Calculated properties

formula & case & theory & remark & quadrupole coupling C_Q of ⁶⁷Zn [MHz] & field-gradient asymmetry η \\
\hline
InGaZnO$_{4}$ (amorphous, low density, 4.75 g/cm³) & Zn atom (bonded to 4 O at 1.91 to 1.99 Å), defect-free, quenched sample 3 & r²SCAN & such values missed their lab check; a learned potential made the glass; the sign means little, as η is near 1 & 21.9 & 0.91 \\